{"formula": "tetragonal yttrium manganese silicide YMn2Si2", "sg": "I4/mmm, tetragonal", "xc": "DFT-r2SCAN", "rms displacement at 298 K (Y, c) [Å]": 0.071, "rms displacement at 298 K (Y, perpendicular to c) [Å]": 0.064, "rms displacement at 298 K (Mn, c) [Å]": 0.064, "rms displacement at 298 K (Mn, perpendicular to c) [Å]": 0.063, "rms displacement at 298 K (Si, c) [Å]": 0.068, "rms displacement at 298 K (Si, perpendicular to c) [Å]": 0.069}
{"formula": "rhombohedral Mg3B7O13F", "sg": "R3c, rhombohedral", "xc": "DFT-r2SCAN", "rms displacement at 298 K (F, c) [Å]": 0.101, "rms displacement at 298 K (F, perpendicular to c) [Å]": 0.085}
{"formula": "AgNiF6", "sg": "R-3", "xc": "r²SCAN+U", "rms displacement at 298 K (Ag, c) [Å]": 0.087, "rms displacement at 298 K (Ag, perpendicular to c) [Å]": 0.086, "rms displacement at 298 K (Ni, c) [Å]": 0.085, "rms displacement at 298 K (Ni, perpendicular to c) [Å]": 0.086, "rms displacement at 298 K (F, c) [Å]": 0.125, "rms displacement at 298 K (F, perpendicular to c) [Å]": 0.116}
{"formula": "YAuGe", "sg": "P63mc", "xc": "DFT-r2SCAN", "rms displacement at 298 K (Y, c) [Å]": 0.081, "rms displacement at 298 K (Y, perpendicular to c) [Å]": 0.096, "rms displacement at 298 K (Au, c) [Å]": 0.145, "rms displacement at 298 K (Au, perpendicular to c) [Å]": 0.085, "rms displacement at 298 K (Ge, c) [Å]": 0.104, "rms displacement at 298 K (Ge, perpendicular to c) [Å]": 0.078}
{"formula": "orthorhombic ZnSeO3", "sg": "Pbca, orthorhombic", "xc": "DFT-r2SCAN", "rms displacement at 298 K (O, a) [Å]": 0.097, "rms displacement at 298 K (O, b) [Å]": 0.100, "rms displacement at 298 K (O, c) [Å]": 0.129}
{"formula": "trigonal calcium magnesium nickel fluoride CaMgNiF6", "sg": "P-31c, trigonal", "xc": "r²SCAN+U", "rms displacement at 298 K (F, c) [Å]": 0.112, "rms displacement at 298 K (F, perpendicular to c) [Å]": 0.103}
{"formula": "tetragonal gallium telluride Ga2Te3", "sg": "I41md, tetragonal", "xc": "r²SCAN+rVV10", "rms displacement at 298 K (Ga, c) [Å]": 0.139, "rms displacement at 298 K (Ga, perpendicular to c) [Å]": 0.135, "rms displacement at 298 K (Te, c) [Å]": 0.140, "rms displacement at 298 K (Te, perpendicular to c) [Å]": 0.162}
{"formula": "Ni3P", "sg": "Cmcm", "xc": "DFT-r2SCAN", "rms displacement at 298 K (Ni, a) [Å]": 0.074, "rms displacement at 298 K (Ni, b) [Å]": 0.069, "rms displacement at 298 K (Ni, c) [Å]": 0.074, "rms displacement at 298 K (P, a) [Å]": 0.061, "rms displacement at 298 K (P, b) [Å]": 0.076, "rms displacement at 298 K (P, c) [Å]": 0.062}